α-cristobalite SiO2(101) with 4.9 single silanols per nm², band of the antisymmetric Si-H stretch of SiH2 bonded to Cl and O (one mode per cell) at the reacting site after the step O-SiMe3* + SiH2Cl2 → O-SiH2Cl* + SiMe3Cl (earlier: SiMe3(NMe2) binds at O-H and loses NMe2 as HNMe2), 1.6 nm² cell; rev-vdW-DF2 (remark: such values missed their lab check in r2SCAN+rVV10; the product may have lower forms); ν̃_harm 2206 1/cm